When the 193Ir Mössbauer spectrum of IrSiS [P21/c] is calculated with r2SCAN, the Ir isomer shift relative to Ir metal is -0.10 mm/s.
When Ca2PtP [Amm2] is calculated with r2SCAN, the optical reflectivity R at 450 nm is 35 %, the optical reflectivity R at 550 nm is 37 %, the optical reflectivity R at 633 nm is 38 % and the optical reflectivity R at 650 nm is 37 %.
We ran r2SCAN on ScCo4Ge2 [P42/mnm] and found that its mean local plus induced spin moment per Co atom is 1.56 μB.
When ordered Cs0.5K0.5TlCl2 [P2/m] is calculated with r²SCAN+rVV10, the dNN(Tl–Cl) is 3.15 angstrom, the dNN(K–Cl) is 3.20 angstrom and the dNN(Cs–Cl) is 3.33 angstrom.
We ran HSE06 on C4H7CuNO5 [P21/c] and found that its computed VBM–CBM gap is 4.02 eV.
We ran r2SCAN on Mn2FeAl [Pmmm] and found that its unscreened plasma frequency is 2.34 eV, its rms electron group velocity at EF is 2.39 ×10⁵ m/s, its ρλ is 22.7 ×10⁻¹⁶ Ω m², its minimum plasma energy ħω_p is 1.29 eV, its maximum plasma frequency is 2.74 eV and its electrical resistivity times electron mean free path (ρ·λ) for transport along the best axis is 16.1 ×10⁻¹⁶ Ω m².
We ran r2SCAN on Zr4Ni7Ge6 [Im-3m] and found that its average partial charge on zirconium by Bader partitioning is 1.62 e, its average partial charge on nickel by Bader partitioning is -0.43 e and its average partial charge on germanium by Bader partitioning is -0.58 e.
We ran r2SCAN on La2Ru2Si [C2/c] and found that its D(EF) is 0.60 per eV per atom.
When ordered MnFe2Ge0.25Si0.75 [R-3m] is calculated with r2SCAN, the occupation n_3d per Mn atom is 5.8, the occupied Mn 3d band center relative to the Fermi level is -2.57 eV, the occupation n_3d per Fe atom is 7.1, the occupied Fe 3d band center relative to the Fermi level is -1.95 eV, the occupation n_4s per Ge atom is 1.4 and the occupied Ge 4s band center relative to the Fermi level is -10.17 eV.
When MgCoPdO4 [Imma] is calculated with r²SCAN+U, the electron density-of-states effective mass is 1.0 m_e, the electron effective density of states (Nc) at room temperature is 2.6e+19 per cm³, the E(next same-spin CB) − E(lowest CB) is 0.00 eV, the hole effective mass mh* is 2.2 m_e, the m*_DOS,h is 5.7 m_e and the effective valence band density of states (300 K) is 3.4e+20 per cm³.
We ran r2SCAN on La3NiPt2Zn3 [P-62m] and found that its average volume per atom is 21.2 Å³/atom.
We ran r2SCAN on RbBa2PaO5 [Immm] and found that its occupation n_4p per Rb atom is 6.0, its normalized first moment of the occupied Rb 4p projected density of states about the VBM is -10.48 eV, its occupation n_5p per Ba atom is 5.9, its normalized first moment of the occupied Ba 5p projected density of states about the VBM is -11.00 eV, its occupation n_6d per Pa atom is 1.8 and its normalized first moment of the occupied Pa 6d projected density of states about the VBM is -2.67 eV.
When Sr2Pd5Sn3 [Ibam] is calculated with r2SCAN, the density of states at the Fermi energy including spin-orbit interaction is 0.40 per eV per atom.
When FeIrSi [Pnma] is calculated with r2SCAN, the magnetic Curie temperature is 764 K, the magnetic transition temperature from mean-field theory (MFT) is 1380 K, the Curie-Weiss temperature θCW is 1380 K and the magnon bandwidth W is 485 meV.
When Mg14CuGa [P-6m2] is calculated with r2SCAN, the occupation n_3d per Cu atom is 9.9, the occupied Cu 3d band center relative to the Fermi level is -2.85 eV, the occupation n_4s per Ga atom is 1.8, the occupied Ga 4s band center relative to the Fermi level is -6.11 eV, the occupation n_4p per Ga atom is 3.6 and the occupied Ga 4p band center relative to the Fermi level is -2.64 eV.
We ran r2SCAN on Sr2Al2SiO7 [P21] and found that its elastic tensor component C11 is 162 GPa, its elastic tensor component C12 is 61.7 GPa, its elastic tensor component C13 is 60.7 GPa, its elastic tensor component C22 is 200 GPa, its elastic tensor component C23 is 77.0 GPa and its elastic tensor component C33 is 198 GPa.